When GeHfZr (P4/nmm, tetragonal) is calculated with PET-OMAD-S (machine-learned potential), the elastic constant C11 is 134.0 GPa, the elastic constant C12 is 137.0 GPa, the elastic constant C13 is 75.32 GPa, the elastic constant C33 is 254.7 GPa and the elastic constant C44 is 65.34 GPa. When Mg2Zn4S2TeSe3 (C2) is calculated with r2SCAN, the mean electronic relative permittivity is 5.586 and the long-wavelength refractive index (mean over directions) is 2.364. When CrFeCoGa (F-43m) (on the lattice of CrFeCoSi) is calculated with PET-OMat-S (machine-learned potential), the lowest optical phonon at the zone centre (negative if imaginary) is 202.9 cm⁻¹. When ordered FeSi0.5Ge0.5 (P4/mmm, tetragonal) is calculated with sX-LDA, the calculated band gap is 0.0 eV.